According to DD-r²SCAN, Mg on Hf's site next to Y on Hf's site in HfO2 (Pca21) (in its lowest form at each charge) (remark: the pair may not be bound; not checked against measurements) has a relaxation volume in charge state -3 with the Fermi level at the valence band maximum of 10.7 Å³, a defect relaxation volume in charge state -3 at E$_{F}$ = E$_{CBM}$ of 5.3 Å³, a sensitivity of the defect formation energy to biaxial tensile strain in the (001) plane, charge state -3, electron chemical potential at the VBM of -189 meV/% and a strain coefficient of the formation energy for uniaxial stress along [100], tension positive, charge state q = -3, E$_{F}$ = VBM of 2 meV/%.